| Compound | Space group | Case | Functional | Result |
|---|---|---|---|---|
| BaSr(O2)2 | P1, no. 1 | non-spin-polarized | r2SCAN0 | theoretical least direct gap 6.09 eV; density 5.14 g/cm³ |
| TiS5 | Cmcm, no. 63 | - | r2SCAN+rVV10 | volume 20.3 Å³/atom |